Simulation summary

Compound & Symmetry & Method & Result \\
\hline
NiPtTe2 & R3m & r2SCAN+rVV10 & maximum plasma frequency over all directions 5.35 eV; average basal-plane plasma frequency ω$_{pl}$ 5.35 eV \\
tetragonal BaHRh & P4/mmm & r2SCAN+rVV10 & maximum plasma frequency over all directions 1.35 eV; ħω_p,max − ħω_p,min 0.61 eV \\
HfSiTe & P4/nmm & r2SCAN+rVV10 & maximum plasma frequency over all directions 4.42 eV; ħω_p,max − ħω_p,min 3.17 eV \\
tetragonal Al$_6$CoCuTe$_2$ & P4mm & r2SCAN+rVV10 & maximum plasma frequency over all directions 3.94 eV; ħω_p,max − ħω_p,min 2.79 eV \\